DFT (r2SCAN) gives Ti4GaC3 [P63/mmc] an rms Fermi velocity of 4.58 10⁵ m/s, an a-axis plasma frequency of 3.66 eV, a plasma frequency along the b axis of 3.66 eV and a ħω_p,c of 1.64 eV. DFT (r2SCAN) gives Sc4HfN5 [Immm, no. 71] an rms Fermi velocity of 7.93 10⁵ m/s, an a-axis plasma frequency of 4.50 eV, a plasma frequency along the b axis of 4.72 eV and a ħω_p,c of 4.02 eV. DFT (r2SCAN) predicts that SrRu2 [Fd-3m, no. 227] has an rms Fermi velocity of 5.53 10⁵ m/s, an a-axis plasma frequency of 5.64 eV, a plasma frequency along the b axis of 5.64 eV and a ħω_p,c of 5.64 eV. DFT (r2SCAN) gives Zr8C3N4 [C2/m] an rms Fermi velocity of 6.08 10⁵ m/s, an a-axis plasma frequency of 3.72 eV, a plasma frequency along the b axis of 3.57 eV and a ħω_p,c of 3.47 eV. DFT (r2SCAN) predicts that skutterudite SrRu4Sb12 has an rms Fermi velocity of 2.55 10⁵ m/s, an a-axis plasma frequency of 1.59 eV, a plasma frequency along the b axis of 1.59 eV and a ħω_p,c of 1.59 eV. DFT (r2SCAN) predicts that B2 cobalt aluminide has an rms Fermi velocity of 6.75 10⁵ m/s, an a-axis plasma frequency of 4.28 eV, a plasma frequency along the b axis of 4.28 eV and a ħω_p,c of 4.28 eV. DFT (r2SCAN) gives K5Na3Nb5W3O24 [P1, no. 1] an rms Fermi velocity of 5.93 10⁵ m/s, an a-axis plasma frequency of 3.34 eV, a plasma frequency along the b axis of 3.47 eV and a ħω_p,c of 3.35 eV. DFT (r2SCAN) predicts that Bi5O2S5 [C2/m, no. 12] has an rms Fermi velocity of 3.49 10⁵ m/s, an a-axis plasma frequency of 1.44 eV, a plasma frequency along the b axis of 2.05 eV and a ħω_p,c of 1.71 eV.